[r2SCAN+rVV10] β-Si3N4(0001) with Cl and NH coverages of 6.0 and 6.0 nm⁻², tricarbonyl(2,3-dimethylbutadiene)ruthenium adsorbed, in-plane cell area 1.50 nm²: shortest distance from the molecule's O to the surface's Cl = 3.17 Å, net Bader charge of the adsorbed molecule = -0.01 e